When interstitial H at the 1/2⟨110⟩ edge dislocation in cubic Cu (copper) in #225 (Burgers vector b = 1/2⟨110⟩, ξ = ⟨112⟩, glide on (111), linear defect density of 1 per 8.7 Å) is calculated with RPBE on PBEsol geometries (remark: the same calculation in r2SCAN missed its lab check), the E_b to the dislocation, positive if attractive is 0.10 eV.